[HSE06] tetragonal Zr₄PdPt₃In₈ (I4/mmm, no. 139): calculated band gap = 0.00 eV